Ag3Mg (P6_3/mmc) by r2SCAN -> R at λ = 450 nm 89 %, R at λ = 550 nm 91 %, R at λ = 633 nm 93 %, R at λ = 650 nm 93 %